At the r²SCAN level, wolframite-type MgWO4 (-3% biaxial strain in the (010) plane, other dimensions held) shows an electron effective mass of 1.90 m_0.